Computed values

formula & space group & method & remark & ΔH$_{f}$ [eV/atom] \\
\hline
hexagonal ordered InGa$_{0.5}$Al$_{0.5}$O$_{3}$ & P-6m2 & SCAN & doubtful: it includes the strain energy of another functional's geometry & -2.30 \\